[HSE06 ΔSCF on r2SCAN geometries] amorphous indium-zinc oxide (2:1 In:Zn), In atom (with a share of the trapped electrons; neighbours O at 2.05, 2.08 and 2.14 Å; nearest metal In at 2.78 Å; 5.04 Å from the defect) at interstitial H (charge -1; as a hydroxyl; nearest metals Zn at 2.4 Å, In at 2.5 Å, Zn at 2.8 Å, Zn at 2.8 Å and Zn at 2.9 Å) (remark: not checked against measurements; a learned potential made the glass; it may ionize in a larger cell; metals trap two of the electrons, and in HSE06 such forms are almost never as stable as charge +1; includes a lasting rearrangement of the glass; without the cell's charged background, about 0.2 eV higher per unit of positive charge): ΔEB(In 3d) with respect to the pristine-film In average = -0.07 eV
[HSE06 ΔSCF on r2SCAN geometries] zinc blende InP (space group F4̄3m), sulfur-vacancy pair (S_P–Vac_In), charge -2, atom: In with 1 S at 2.55 Å and 3 P at 2.56 Å, 2.5 Å from the defect (remark: such values missed their lab check, which had only other elements; one k-point can split like atoms by about 0.3 eV): ΔEB(In 3d) relative to the perfect crystal = -0.19 eV
[LAK ΔSCF on r2SCAN geometries] amorphous In-Ga-Zn oxide (In:Ga:Zn = 2:1:3), In atom (neighbours O at 2.05, 2.17, 2.20, 2.22 and 2.26 Å; nearest metal Zn at 3.29 Å; 2.57 Å from the defect) at interstitial H (charge +1; as a hydroxyl; nearest metals In at 2.5 Å, In at 2.6 Å, Ga at 2.6 Å, Zn at 2.7 Å and In at 2.7 Å) (remark: not checked against measurements; a learned potential made the glass; without the cell's charged background, about 0.2 eV higher per unit of positive charge): ΔEB(In 3d) with respect to the pristine-film In average = 0.41 eV
[LAK ΔSCF on r2SCAN geometries] amorphous In-Ga-Zn-O (In:Ga:Zn = 5:1:6), In atom (neighbours O at 2.08, 2.08, 2.11, 2.12 and 2.25 Å; nearest metal Zn at 3.07 Å; 2.55 Å from the defect) at interstitial H (charge +1; as a hydroxyl; nearest metals In at 2.5 Å, In at 2.6 Å, In at 2.7 Å, Ga at 2.7 Å and Zn at 3.0 Å) (remark: not checked against measurements; a learned potential made the glass; without the cell's charged background, about 0.2 eV higher per unit of positive charge): ΔEB(In 3d) with respect to the pristine-film In average = 0.32 eV
[r2SCAN ΔSCF] amorphous indium-zinc oxide (5:1 In:Zn), In atom (with a share of the trapped electrons; neighbours O at 2.10, 2.13, 2.17 and 2.22 Å; nearest metal Zn at 2.98 Å; 1.97 Å from the defect) at an O vacancy (charge 0; the missing O was bonded to 3 In and 1 Zn; nearest metals In at 2.0 Å, In at 2.2 Å, In at 2.5 Å, Zn at 3.3 Å and In at 3.5 Å) (remark: not checked against measurements; a learned potential made the glass; it may ionize in a larger cell): ΔEB(In 3d) with respect to the pristine-film In average = -0.67 eV
[r2SCAN ΔSCF] amorphous indium-gallium oxide (2:1 In:Ga), In atom (neighbours O at 1.99, 2.04, 2.08 and 2.14 Å; nearest metal Ga at 3.19 Å; 2.4 Å from the defect) at an O vacancy (charge +2; the missing O was bonded to 2 In and 1 Ga; nearest metals Ga at 2.1 Å, In at 2.3 Å, In at 2.4 Å, In at 3.4 Å and In at 3.6 Å) (remark: not checked against measurements; a learned potential made the glass; without the cell's charged background, about 0.2 eV higher per unit of positive charge): ΔEB(In 3d) with respect to the pristine-film In average = 0.18 eV
[LAK ΔSCF on r2SCAN geometries] InGaZnO₄ in the amorphous phase, nearest metal to an H on metal at an O vacancy holding one H (charge -1; with two electrons trapped on metals) (remark: not checked against measurements; a learned potential made the glass; without the cell's charged background, about 0.2 eV higher per unit of positive charge; most sites may ionize in a larger cell; some sites include a lasting rearrangement of the glass; most sites are probably less stable than at charge +1): mean In 3d core-level binding-energy shift over 16 In sites (relative to the In mean in the defect-free film) = -0.18 eV, lowest In 3d binding energy shift among 16 In sites with respect to the In average in the defect-free film = -0.66 eV, In 3d core-level shift (CLS) from the mean In 3d BE of the defect-free film, maximum across the 16 sites that are In = 0.34 eV, In 3d core-level binding energy shift relative to the In average in the defect-free film, averaged over the 7 sites bonded to 4 O and 1 H = -0.14 eV, In 3d core-level binding energy shift relative to the In average in the defect-free film, averaged over the 7 sites bonded to 5 O and 1 H = -0.27 eV
[PBEsol ΔSCF on HSE06 geometries] bilayer of a-HfO₂ on top of a-InGaZn₄O₇, In atom (bonded to 5 O at 2.04 to 2.32 Å; 3.1 Å from the defect's centre; 0.5 Å into the amorphous InGaZn4O7 from the interface) at an O vacancy (charge +2; 2.0 Å into the amorphous InGaZn4O7 from the interface) in a stack (remark: atoms' shifts narrowly missed their lab check; one small model of the interface; includes a wider rearrangement of the stack; atoms move off their sites): In 3d chemical shift relative to the same atom in the absence of the defect = 0.50 eV, In 3d binding-energy shift excluding final-state screening, vs. the same atom with no defect = 0.56 eV, ΔEB^final(In 3d), screening term only, vs. the same atom without the defect = -0.06 eV
[LAK ΔSCF on r2SCAN geometries] amorphous indium-gallium oxide (1:1 In:Ga), In atom (with a share of the trapped electrons; neighbours O at 2.07, 2.14, 2.15 and 2.61 Å; nearest metal Ga at 2.65 Å; 1.69 Å from the defect) at an O vacancy with one H 3.2 Å away (charge -1; as H on metal; the missing O was bonded to 1 In and 2 Ga; the metals nearest to the vacant site are In at 1.7 Å, Ga at 1.7 Å, Ga at 2.2 Å, Ga at 2.6 Å and Ga at 3.5 Å) (remark: not checked against measurements; a learned potential made the glass; metals trap two of the electrons, and in HSE06 such forms are almost never as stable as charge +1; includes a lasting rearrangement of the glass; without the cell's charged background, about 0.2 eV higher per unit of positive charge): ΔEB(In 3d) with respect to the pristine-film In average = -0.34 eV
[r2SCAN ΔSCF] amorphous indium-gallium oxide (3:1 In:Ga), In atom (neighbours O at 2.09, 2.14, 2.21, 2.24 and 2.28 Å; H at 1.84 Å; nearest metal Ga at 3.09 Å; 1.84 Å from the defect) at an O vacancy holding two H (charge 0; as two H on metals; the missing O was bonded to 3 In and 1 Ga; nearest metals In at 2.1 Å, Ga at 2.2 Å, In at 2.3 Å, In at 2.4 Å and In at 3.3 Å) (remark: not checked against measurements; a learned potential made the glass): ΔEB(In 3d) with respect to the pristine-film In average = -0.34 eV
[HSE06 ΔSCF on r2SCAN geometries] amorphous In-Ga-Zn-O (In:Ga:Zn = 2:1:2), nearest metal to an H on metal at interstitial H (charge -1) (remark: not checked against measurements; a learned potential made the glass; without the cell's charged background, about 0.2 eV higher per unit of positive charge; some sites aren't minima in HSE06; some sites include a lasting rearrangement of the glass; most sites probably have a lower form): mean In 3d core-level binding-energy shift over 7 In sites (relative to the In mean in the defect-free film) = -0.10 eV, lowest In 3d binding energy shift among 7 In sites with respect to the In average in the defect-free film = -0.48 eV, In 3d core-level shift (CLS) from the mean In 3d BE of the defect-free film, maximum across the 7 sites that are In = 0.16 eV, In 3d core-level binding energy shift relative to the In average in the defect-free film, averaged over the 3 sites bonded to 4 O and 1 H = -0.13 eV, In 3d core-level binding energy shift relative to the In average in the defect-free film, averaged over the 3 sites bonded to 5 O and 1 H = -0.15 eV
[r2SCAN ΔSCF] amorphous In-Ga-Zn-O (In:Ga:Zn = 1:3:2), In atom (with a share of the trapped electrons; neighbours O at 2.10, 2.21, 2.23 and 2.56 Å; nearest metal Zn at 2.57 Å; 2.73 Å from the defect) at interstitial H (charge -1; as a hydroxyl; nearest metals Zn at 2.4 Å, Zn at 2.4 Å, Zn at 2.4 Å, Ga at 2.6 Å and In at 2.7 Å) (remark: not checked against measurements; a learned potential made the glass; metals trap two of the electrons, and in HSE06 such forms are almost never as stable as charge +1; includes a lasting rearrangement of the glass; without the cell's charged background, about 0.2 eV higher per unit of positive charge): ΔEB(In 3d) with respect to the pristine-film In average = -0.83 eV
[LAK ΔSCF on r2SCAN geometries] amorphous In-Ga-Zn-O (In:Ga:Zn = 3:1:2), metal with a share of the trapped electrons at an O vacancy holding one H (charge -1; with two electrons trapped on metals) (remark: not checked against measurements; a learned potential made the glass; without the cell's charged background, about 0.2 eV higher per unit of positive charge; most sites may ionize in a larger cell; some sites aren't minima in HSE06; some sites include a lasting rearrangement of the glass; most sites are probably less stable than at charge +1): In 3d BE shift vs. the defect-free film's In mean (average of the 7 sites with 5 O as bonded neighbors) = -0.36 eV
[HSE06 ΔSCF on r2SCAN geometries] amorphous In-Zn oxide (In:Zn = 1:5), metal with a share of the trapped electrons at an O vacancy holding one H (charge -1; with two electrons trapped on metals) (remark: not checked against measurements; a learned potential made the glass; without the cell's charged background, about 0.2 eV higher per unit of positive charge; most sites may ionize in a larger cell; some sites include a lasting rearrangement of the glass; most sites are probably less stable than at charge +1): mean In 3d core-level binding-energy shift over 10 In sites (relative to the In mean in the defect-free film) = -0.59 eV, lowest In 3d binding energy shift among 10 In sites with respect to the In average in the defect-free film = -0.84 eV, In 3d core-level shift (CLS) from the mean In 3d BE of the defect-free film, maximum across the 10 sites that are In = -0.26 eV, mean Zn 2p core-level binding-energy shift over 22 Zn sites (relative to the Zn mean in the defect-free film) = 0.10 eV, lowest Zn 2p binding energy shift among 22 Zn sites with respect to the Zn average in the defect-free film = -0.54 eV, Zn 2p core-level shift (CLS) from the mean Zn 2p BE of the defect-free film, maximum across the 22 sites that are Zn = 0.75 eV
[HSE06 ΔSCF on r2SCAN geometries] amorphous indium-gallium oxide (1:2 In:Ga), metal atom (of those within 4 Å) whose 1s level changes most at an O vacancy (charge +2) (remark: not checked against measurements; a learned potential made the glass; without the cell's charged background, about 0.2 eV higher per unit of positive charge; some sites include a lasting rearrangement of the glass): lowest In 3d binding energy shift among 16 In sites with respect to the In average in the defect-free film = -0.16 eV, In 3d core-level shift (CLS) from the mean In 3d BE of the defect-free film, maximum across the 16 sites that are In = 0.67 eV
[PBEsol ΔSCF on HSE06 geometries] bilayer of a-HfO₂ on top of a-In₂O₃, In atom (bonded to 5 O at 2.07 to 2.46 Å and 1 S at 2.68 Å; bonded to the added S; 0.9 Å into the amorphous HfO2 from the interface) at an O vacancy with added S (charge +6; 2.2 Å into the amorphous HfO2 from the interface) in a stack (remark: atoms' shifts narrowly missed their lab check; one small model of the interface; includes a wider rearrangement of the stack): In 3d chemical shift relative to the same atom in the absence of the defect = 0.95 eV, In 3d binding-energy shift excluding final-state screening, vs. the same atom with no defect = 1.04 eV, ΔEB^final(In 3d), screening term only, vs. the same atom without the defect = -0.09 eV
[r2SCAN ΔSCF] amorphous In-Ga-Zn oxide (In:Ga:Zn = 10:1:1), In atom (neighbours O at 2.05, 2.05, 2.23, 2.28, 2.38 and 2.40 Å; nearest metal Ga at 3.10 Å), defect-free, quenched sample 7 (remark: not checked against measurements; a learned potential made the glass): ΔEB(In 3d) with respect to the pristine-film In average = 0.20 eV
[r2SCAN ΔSCF] amorphous In-Ga-Zn oxide (In:Ga:Zn = 3:1:1), In atom (neighbours O at 2.05, 2.09, 2.15 and 2.18 Å; H at 1.81 Å; nearest metal Zn at 3.08 Å; 1.81 Å from the defect) at interstitial H (charge -1; as H on metal; nearest metals In at 1.8 Å, In at 1.9 Å, In at 3.1 Å, In at 3.3 Å and Ga at 3.4 Å) (remark: not checked against measurements; a learned potential made the glass; usually not the lowest form at this charge; without the cell's charged background, about 0.2 eV higher per unit of positive charge): ΔEB(In 3d) with respect to the pristine-film In average = -0.31 eV
[HSE06 ΔSCF on r2SCAN geometries] amorphous In-Ga-Zn oxide (In:Ga:Zn = 4:1:1), In atom (with a share of the trapped electrons; neighbours O at 2.10, 2.18, 2.21 and 2.39 Å; nearest metal In at 2.92 Å; 1.88 Å from the defect) at an O vacancy (charge 0; the missing O was bonded to 4 In; nearest metals In at 1.9 Å, In at 2.2 Å, In at 2.3 Å, In at 2.7 Å and In at 3.9 Å) (remark: not checked against measurements; a learned potential made the glass): ΔEB(In 3d) with respect to the pristine-film In average = -0.30 eV
[r2SCAN ΔSCF] In₂O₃ in the amorphous phase, In atom (neighbours O at 2.09, 2.13, 2.15, 2.28, 2.31 and 2.35 Å; nearest metal In at 3.16 Å; 2.55 Å from the defect) at interstitial H (charge +1; as a hydroxyl; nearest metals In at 2.6 Å, In at 2.6 Å, In at 2.6 Å, In at 2.7 Å and In at 2.8 Å) (remark: not checked against measurements; a learned potential made the glass; without the cell's charged background, about 0.2 eV higher per unit of positive charge): ΔEB(In 3d) with respect to the pristine-film In average = 0.60 eV
[LAK ΔSCF on r2SCAN geometries] amorphous In-Ga-Zn-O (In:Ga:Zn = 2:3:1), In atom (neighbours O at 2.07, 2.12, 2.20 and 2.23 Å; H at 1.78 Å; nearest metal Ga at 3.02 Å; 1.78 Å from the defect) at an O vacancy with one H 2.6 Å away (charge -1; as H on metal; the missing O was bonded to 3 In; the metals nearest to the vacant site are In at 1.5 Å, In at 2.0 Å, In at 2.3 Å, Ga at 3.1 Å and Zn at 3.2 Å) (remark: not checked against measurements; a learned potential made the glass; metals trap two of the electrons, and in HSE06 such forms are almost never as stable as charge +1; without the cell's charged background, about 0.2 eV higher per unit of positive charge): ΔEB(In 3d) with respect to the pristine-film In average = -0.53 eV
[r2SCAN ΔSCF] monoclinic HfO₂ (space group P2₁/c), indium-sulfur pair (In_Hf–S_O), charge +3, on the O site with 4 Hf at 2.14 to 2.25 Å, atom: In with 6 O at 2.04 to 2.46 Å and 1 S at 2.59 Å, part of the defect (remark: such values missed their lab check, which had only other elements): In 3d BE shift referenced to the indium-on-hafnium defect with charge -1 = 0.88 eV, In 3d BE shift due to initial-state effects, relative to the In-on-Hf defect at q = -1 = 1.07 eV, final-state contribution to the In 3d core-level shift relative to In on the Hf site in charge state -1 = -0.19 eV